First-principles data

r²SCAN+rVV10 gives Pb4Ta5Te2Se8 (space group R3m) a density of 9.27 g/cm³, an energy above competing phases of 50 meV/atom, a cohesive energy of 4.94 eV/atom and a states at Fermi level of 0.54 per eV per atom.
r²SCAN+rVV10 gives Bi2S2IBr (space group Pmm2) a net moment of 0.00 μB/atom.